Calculated properties

With r²SCAN, we obtain for Bi₂Br₂CaCdS₄ (C2/m, #12) a mean electronic relative permittivity of 6.494 and a long-wavelength refractive index (mean over directions) of 2.548.
With GGA-PBEsol, we obtain for BeHgS₃Zn (Imm2, #44) (+0.75% (100) biaxial strain) (remark: doubtful) a mean electronic relative permittivity of 7.090 and a long-wavelength refractive index (mean over directions) of 2.663.
Calculations on BeCdSSe (Pmn2₁, #31) (+2.4% (001) biaxial strain) with r2SCAN+D4 yield a mean electronic relative permittivity of 5.626 and a long-wavelength refractive index (mean over directions) of 2.372.
With GGA-PBEsol, we obtain for F₆H₃In₂Tl (C2/m, #12) a mean electronic relative permittivity of 2.743 and a long-wavelength refractive index (mean over directions) of 1.656.
With r2SCAN+D3(BJ), we obtain for AgAl₃As₂Te₂ (P4̄m2, #115) a mean electronic relative permittivity of 8.006 and a long-wavelength refractive index (mean over directions) of 2.829.
With GGA-PBEsol, we obtain for Ga2SSeTe (Cm) (remark: doubtful) a mean electronic relative permittivity of 8.838, a mean lattice thermal conductivity at 300 K of 4.556 W/(m K), a mean lattice thermal conductivity at 300 K with a single isotope of each element of 4.652 W/(m K) and a long-wavelength refractive index (mean over directions) of 2.973.
With GGA-PBEsol, we obtain for BBa₂GaK₂O₆ (Cm, #8) a mean electronic relative permittivity of 3.353 and a long-wavelength refractive index (mean over directions) of 1.831.
Calculations on NaAgNb6O16 (C2) with GGA-PBEsol yield a mean electronic relative permittivity of 6.126 and a long-wavelength refractive index (mean over directions) of 2.475.
With r²SCAN, we obtain for CsLi₂RbS₄Zn₂ (C2, #5) a mean electronic relative permittivity of 4.119 and a long-wavelength refractive index (mean over directions) of 2.030.
With GGA-PBEsol, we obtain for InS₄TeTl (I4̄, #82) (remark: doubtful) a mean electronic relative permittivity of 9.640 and a long-wavelength refractive index (mean over directions) of 3.105.
With GGA-PBEsol, we obtain for SSe₂TeZn₄ (Amm2, #38) (remark: doubtful) a mean electronic relative permittivity of 7.719 and a long-wavelength refractive index (mean over directions) of 2.778.
With r2SCAN+D4, we obtain for FrI₆InLuRb (F4̄3m, #216) a mean electronic relative permittivity of 3.927, a long-wavelength refractive index (mean over directions) of 1.982 and a birefringence (extraordinary less ordinary index) of 0.000.
Calculations on O₁₂PbSn₇ (P1, #1) with r²SCAN (remark: doubtful) yield a mean electronic relative permittivity of 7.275 and a long-wavelength refractive index (mean over directions) of 2.697.
With AK13, we obtain for N₂SeTh₂ (P3̄m1, #164) (-1% axial strain in the [11̄00] direction) a mean electronic relative permittivity of 7.143 and a long-wavelength refractive index (mean over directions) of 2.673.
With r2SCAN+D3(BJ), we obtain for Cu₂MgSe₄Si (Pmn2₁, #31) (shear strain of +6.75% between the [010] and [100] directions) (remark: doubtful) a mean electronic relative permittivity of 7.098 and a long-wavelength refractive index (mean over directions) of 2.664.
With GGA-PBEsol, we obtain for AgAlO₂ (Pna2₁, #33) (-1.2% (001) biaxial strain) (remark: doubtful) a mean electronic relative permittivity of 4.539 and a long-wavelength refractive index (mean over directions) of 2.131.